Computed values

| Crystal | Space group | Case | experimental value | Theory | Remark | Effective mass of electrons [m0] |
|---|---|---|---|---|---|---|
| AlB3As4 | P-43m | - | - | DFT (LDA) | - | 0.32 |
| Ba2BiTaO6 | Pmm2 | [001] axis strained uniaxially by +3% | - | DFT (PBE) | - | 1.20 |
| ordered InSe0.5S0.5 | P-6m2 | - | - | PBEsol+D3(BJ) | - | 0.09 |
| B1 PbS | - | under 1 GPa | PbS (Fm-3m): electron mass = 0.16 m_e (300 K, n-type, 1-17e17 cm-3, apparent Faraday mass assuming spherical energy surfaces, Faraday rotation) | DFT (r2SCAN) | - | 0.17 |
| YLuSe2F2 | R-3m | +1.6% biaxial strain parallel to (0001) | - | r²SCAN+D3(BJ) | - | 0.53 |
| ordered Ga0.25Al0.75Sb | P-4m2 | under 2 GPa | - | DFT (LDA) | doubtful | 0.14 |
| Al2NbSbO8 | Cm | - | - | DFT (r2SCAN) | - | 0.63 |
| LaBiAl2O6 | P-3m1 | at the lattice parameters of LaYAl2O6 | - | revTPSS | - | 0.44 |
| HfSiO4 | P-6m2 | - | - | DFT (r2SCAN) | - | 0.65 |
| ordered Sn0.25Si0.75O2 | Pmm2 | [001] axis strained uniaxially by +1% | - | DFT (PBE) | - | 0.33 |
| Ca4BiI5 | I4/mmm | - | - | PBE+D3(BJ) | - | 0.40 |
| Hf2ZrO6 | P-3m1 | at 15 GPa | - | DFT (r2SCAN) | - | 1.00 |